Computed values

Crystal	Space group	System	Theory	Remark	ΔEf [eV]
Li2BaTiO4	I-42m	neutral O vacancy, 32-atom cell, from the pure elements	HSE06 hybrid DFT	doubtful: it includes the strain energy of another functional's geometry	6.09
SrRuP	P4/nmm	neutral Sr vacancy, 24-atom cell, from the pure elements	DFT (PBEsol)	-	2.38
ordered WS0.25Te1.75	#156	neutral Te monovacancy (site 3 of 7), 36-atom supercell, referenced to the pure elements	r2SCAN+rVV10	-	2.74
Co-Pt-Ni-Al compound Co6PtNi2Al3	#12	neutral Ni monovacancy, 24-atom supercell, referenced to the pure elements	MACE-MPA-0 (machine-learned potential)	-	1.51
BiIn3Sb2Te9	P1	neutral Bi-on-In antisite (site 1 of 3), 30-atom cell, from the pure elements	r2SCAN+D3(BJ)	-	0.36
Mn-Fe-Co compound Mn2Fe9Co5	#123	neutral Mn monovacancy (site 2 of 2), 32-atom supercell, referenced to the pure elements	DFT (PBEsol)	-	1.70
magnesium lanthanum yttrium oxide MgLa2YO	#123	neutral antisite La on the Mg sublattice, 40-atom supercell, referenced to the pure elements	DFT (PBEsol)	-	0.60
Sr-Pd-Al compound Sr3Pd7Al2	#12	neutral antisite Pd on the Al sublattice, 36-atom supercell, referenced to the pure elements	HSE06 hybrid DFT	doubtful: it includes the strain energy of another functional's geometry	1.42
magnesium yttrium nitride MgY3N	#221	neutral antisite Mg on the Y sublattice, 40-atom supercell, referenced to the pure elements	AM05	doubtful: it includes the strain energy of another functional's geometry	1.02
Mg3YZn3	P63/m	neutral Mg-on-Y antisite, 28-atom cell, from the pure elements	r2SCAN meta-GGA	-	1.09
ordered W0.5Mo0.5S1.5Te0.5	#160	neutral Mo interstitial, 24-atom supercell, referenced to the pure elements	optB88-vdW	-	3.60
Al3PO7	#160	neutral Al monovacancy, 33-atom supercell, referenced to the pure elements	vdW-DF-C09	-	12.82
Y-Fe-Ga compound YFe6Ga6	#71	neutral Fe monovacancy (site 1 of 2), 26-atom supercell, referenced to the pure elements	PET-OMat-S (machine-learned potential)	-	1.72
lanthanum gold gallium silicide La2Au4GaSi3	#115	neutral Au monovacancy (site 3 of 3), 30-atom supercell, referenced to the pure elements	r2SCAN+rVV10+SOC	doubtful: it includes the strain energy of another functional's geometry	2.16
Sn3Br2I4	#164	neutral I monovacancy (site 2 of 2), 36-atom supercell, referenced to the pure elements	MACE-MPA-0 (machine-learned potential)	doubtful: it includes the strain energy of another functional's geometry	2.00
yttrium aluminum selenide Y4AlSe2	#11	neutral Y monovacancy (next to 2 Al and 2 Se), 28-atom supercell, referenced to the pure elements	DFT (PBEsol)	doubtful: it relaxed to a cell whose proportions differ from the given one's by over 8%	2.45
Zr-Cu-Ga compound ZrCu6Ga6	#12	neutral Ga monovacancy (site 1 of 3), 26-atom supercell, referenced to the pure elements	r2SCAN meta-GGA	-	1.72
ordered CaTe0.75Se0.25	#221	neutral Te monovacancy, 32-atom supercell, referenced to the pure elements	HSE06 hybrid DFT	-	4.29
Co-Sn compound Co3Sn4	#166	neutral Co monovacancy (next to 1 Co and 7 Sn), in the tin-rich limit, using a cell of 28 atoms	DFT (PBEsol)	-	0.36
Pt-Cu-Zn-Sn compound PtCuZn3Sn2	#194	neutral Sn monovacancy, 42-atom supercell, referenced to the pure elements	SevenNet-0 (machine-learned potential)	-	0.79
Sr2Pt4GaAl3	P-4m2	neutral Pt vacancy (site 2 of 3), 30-atom cell, from the pure elements	r2SCAN meta-GGA	-	1.94
lanthanum iridium gallium silicide La2Ir4GaSi3	#115	neutral antisite Ga on the Si sublattice (5-fold site), 30-atom supercell, referenced to the pure elements	PET-OMat-S (machine-learned potential)	-	0.85
Cu2HfSSe2	#2	neutral antisite S on the Se sublattice (6-fold site), 24-atom supercell, referenced to the pure elements	DFT (PBEsol)	-	-0.24
Sr-Ir-Pt-Ga compound Sr2IrPt3Ga4	#115	neutral Ga monovacancy (site 3 of 3), 30-atom supercell, referenced to the pure elements	HSE06 hybrid DFT	doubtful: it includes the strain energy of another functional's geometry	2.44
ordered TaMoS1.5Se2.5	#156	neutral antisite S on the Se sublattice (site 1 of 5), 48-atom supercell, referenced to the pure elements	r2SCAN+SOC	doubtful: it includes the strain energy of another functional's geometry	-0.37
Co-Al compound Co7Al	#225	neutral interstitial B atom, in the aluminum-rich limit, using a cell of 32 atoms	PET-OMat-S (machine-learned potential)	-	0.49
Y3GeTe2	#164	neutral interstitial B atom, 24-atom supercell, referenced to the pure elements	HSE06 hybrid DFT	doubtful: it includes the strain energy of another functional's geometry	2.92
Heusler VRu2Ga	-	neutral antisite Ga on the vanadium sublattice, 32-atom supercell, referenced to the pure elements	SOGGA	doubtful: it includes the strain energy of another functional's geometry	0.58
Hf-Pt-In compound Hf6PtIn2	#189	neutral Hf monovacancy (13-fold site), 27-atom supercell, referenced to the pure elements	optB88-vdW	doubtful: it includes the strain energy of another functional's geometry	1.97
Cu3Ge (copper germanide)	#194	neutral Ge monovacancy, in the copper-rich limit, using a cell of 24 atoms	MACE-MPA-0 (machine-learned potential)	-	1.01
Ti2Co4Al3	P-3m1	neutral Ti-on-Co antisite (8-fold site), 36-atom cell, from the pure elements	DFT-LDA	doubtful: it includes the strain energy of another functional's geometry	1.15
CaCuPtGe2	I-4m2	neutral Pt-on-Ge antisite, 25-atom cell, from the pure elements	mBEEF	doubtful: it includes the strain energy of another functional's geometry	0.08